Calculations on the reaction Ga-O-H* + Zr(NMe2)4 → Ga-O-Zr(NMe2)3* + HNMe2 (next cycle's ligand exchange; following O-H* + GaMe3 → O-GaMe2* + CH4 and then O-GaMe2* + H2O → O-GaMe(OH)* + CH4 and then O-GaMe(OH)* + H2O → O-Ga(OH)2* + CH4; the grafted Ga is bonded to one O and one OH of the surface) on α-cristobalite SiO2(101) surface with 4.9 single silanol groups/nm² (lateral cell size 1.63 nm²) with r2SCAN+rVV10 (remark: other bonds change too; the starting surface has a lower form) yield a length of the new Zr-O bond in the product of 1.94 Å.